formula, symmetry, system, functional, result
FeCoMn2, F-43m, "+2% biaxial strain in the (111) plane, other dimensions held", MEAM (force field), strain energy 11.08 meV/atom; mean biaxial stress (tension positive) 7.191 GPa
tetragonal NaZn₂Ge₂, "I4/mmm, no. 139", "under uniaxial strain of +2% in the [001] direction, other dimensions fixed", MACE-MPA-0 (machine-learned potential), strain energy 1.999 meV/atom; uniaxial stress σ (positive in tension) 1.572 GPa